Computed values

* LiCaBr3Cl2 (#62): r²SCAN, on the structure from r²SCAN, of the electrons alone, at long wavelengths refractive index from the r2SCAN meta-GGA 2.115, Δn (r2SCAN) 1.248
* NdHO (F-43m): the Bethe-Salpeter equation (on r²SCAN's bands) Bethe-Salpeter binding energy E_b of the first singlet exciton 0.465 eV, energy separation from S_1 to the first bright excitonic state 0.000 meV, splitting between the lowest singlet and the first non-dark singlet 0.000 meV, total oscillator strength of the first bright excitonic transition 9.78 per nm³, oscillator strength of the first bright exciton along its strongest polarization direction 9.8 per nm³, E(S_1) − E(T_1) 115.6 meV
* palladium dibromide (#148): r2SCAN meta-GGA formation energy -0.4 eV atom⁻¹ [lab value: PdBr2 (monoclinic, P21/c): formation enthalpy = -107 kJ/mol]
* iron(III) tantalate (#109): r²SCAN+U, for one domain at 0 K abs(d_33) 1.4 pC/N